| Compound | Space group | Theory | Calculated electronic band gap Eg with SOC included [eV] |
|---|---|---|---|
| OSb2Sr3 | No. 63 | HSE06 | 0.00 |
| Sb4Se3 | No. 166 | HSE06 | 0.10 |
| MnPd9Te2 | No. 123 | r2SCAN | 0.00 |
| Ga4PtRh3Sr2 | No. 115 | r2SCAN | 0.00 |
| GaIr2Sc4 | No. 166 | r2SCAN | 0.00 |
| Au2Ba8RhSb | No. 10 | r2SCAN | 0.00 |
| Pt5V3 | No. 123 | r2SCAN | 0.00 |
| Sc2RhPt | Fm-3m | r2SCAN | 0.00 |